Computed values

ScTeI (space group Pmmn, #59), atomically thin sheet, 2L
functional: rVV10
ionization energy: 5.3 eV

(11-20)-oriented YScCu2O4 surface (space group P-3m1, #164), slab thickness = 5.0 Å
functional: LDA
ionization energy: 4.3 eV

AgBr3 (space group R-3m), (11-20) surface, 12.5 Å film
functional: PBEsol
ionization energy: 6.0 eV

(11-20)-oriented Mg2Zn3S2Te3 surface (space group R3m, #160), slab thickness = 4.2 Å
functional: HSE06
ionization energy: 6.4 eV

In2Te3 (space group R-3c), (0001) surface, 10.0 Å film
functional: r²SCAN
ionization energy: 5.7 eV

RhAsTe, thin (001)-oriented layer, thickness ≈ 12 Å, Bi substituted for the outermost As
functional: PBEsol
ionization energy: 4.5 eV

ScSiSe3, Ge substituting for Si in a sheet, 1 in 8
functional: LDA
ionization energy: 6.3 eV

(11-20)-oriented LaYCu2O4 surface (space group P-3m1, #164), slab thickness = 3.7 Å
functional: r²SCAN
ionization energy: 4.5 eV

LiBaInCl6 (space group P312), (11-20) surface, 9.9 Å film
functional: r²SCAN+SOC
ionization energy: 7.6 eV

(11-20)-oriented Y2SSeH2 surface (space group P-3m1, #164), slab thickness = 5.6 Å
functional: PBEsol
ionization energy: 4.6 eV

orange HgI2 (space group I4_1/amd, #141), atomically thin sheet, thickness 1 layer
functional: LDA
ionization energy: 6.5 eV

(110)-oriented CuMoO4 surface (space group Cmcm, #63), slab thickness = 9.6 Å
functional: r²SCAN
ionization energy: 5.4 eV

(010)-oriented CuMnBiSe3 surface (space group P2_1/m, #11), slab thickness = 5.9 Å
functional: PBEsol
remark: not the ground state
ionization energy: 4.4 eV

(100)-oriented MgPb2SSe2 surface (space group Imm2, #44), slab thickness = 4.1 Å
functional: r²SCAN+SOC
ionization energy: 5.0 eV

(100)-oriented Ta2MoSi2 surface (space group P4/mbm, #127), slab thickness = 6.5 Å
functional: r²SCAN
ionization energy: 4.5 eV

(001)-oriented KTlCl4 surface (space group I4_1/a, #88), slab thickness = 11.3 Å
functional: WC
ionization energy: 7.5 eV

(11-20)-oriented Ga4AlP3As2 surface (space group R3m, #160), slab thickness = 7.8 Å
functional: optB88-vdW
ionization energy: 5.5 eV

(11-20)-oriented LaHfSbO6 surface (space group P312, #149), slab thickness = 10.8 Å
functional: HSEsol
ionization energy: 7.9 eV

(010)-oriented Fe2Nb2O7 surface (space group C2/m, #12), slab thickness = 4.0 Å
functional: PBEsol
ionization energy: 5.2 eV

(10-10)-oriented rhombohedral BaBiO3 surface (space group R-3, #148), slab thickness = 3.6 Å
functional: PBEsol
ionization energy: 5.0 eV

BaBe2N2 (space group I4/mcm), (101) surface, 9.3 Å film
functional: r²SCAN+rVV10
ionization energy: 3.3 eV

Pb4GeSe5 (space group I4), (110) surface, 13.4 Å film
functional: HSEsol
ionization energy: 4.8 eV

GaTaO4 (space group Pna21), (100) surface, 8.4 Å film
functional: HSE12
ionization energy: 8.6 eV

(11-20)-oriented RbLiPbCl6 surface (space group P312, #149), slab thickness = 13.2 Å
functional: HSEsol
ionization energy: 7.4 eV

(110)-oriented half-Heusler LiMgN surface, slab thickness = 7.0 Å
functional: r²SCAN
ionization energy: 4.0 eV

MgZn3SSe3 (space group Cm), (010) surface, 6.0 Å film
functional: LDA
ionization energy: 6.2 eV

(11-20)-oriented LiTl2GaF6 surface (space group P-3m1, #164), slab thickness = 11.7 Å
functional: LDA
ionization energy: 7.6 eV

Sb2S3 (space group P2_1/c, #14), atomically thin sheet, 2L
functional: r²SCAN+D3(BJ)
ionization energy: 5.9 eV

(100)-oriented Mg2CdZn2Se5 surface (space group Imm2, #44), slab thickness = 4.1 Å
functional: N12
ionization energy: 5.8 eV

(110)-oriented Cs2RbAsF6 surface (space group Fm-3m, #225), slab thickness = 6.6 Å
functional: HSE06
ionization energy: 6.1 eV

(100)-oriented K2MgGeS4 surface (space group I-42m, #121), slab thickness = 7.6 Å
functional: PBEsol
ionization energy: 6.2 eV

VTaO4 (space group P21/c), (010) surface, 7.0 Å film
functional: HSE06
ionization energy: 7.1 eV